Simulation summary

Calculations on tetragonal strontium dicarbide (-0.5% isotropic strain within the (100) plane) with DFT (PBEsol) yield a strain energy of 0.454 meV/atom and an average in-plane stress (σxx + σyy)/2 (tensile > 0) of -0.737 GPa.